[GGA-PBEsol] (100) monoclinic WP2 surface, 3.7 Å film (remark: doubtful): density of states within about 0.2 eV of the Fermi energy = 0.396 states/eV per atom